First-principles data

CH₂C(CH)OH_ads on copper (111) by rev-vdW-DF2 -> shortest bond from adsorbate C to surface Cu 1.98 Å, longest C-H bond length within the adsorbate 1.11 Å, longest C-C bond length within the adsorbate 1.45 Å, C-O bond length within the adsorbate 1.37 Å, O-H bond length within the adsorbate 0.98 Å